{"compound": "La2FePt3Ge4", "space_group": "P-4m2", "method": "DFT-r2SCAN", "total DOS at the Fermi energy calculated with SOC [per eV per atom]": 0.44}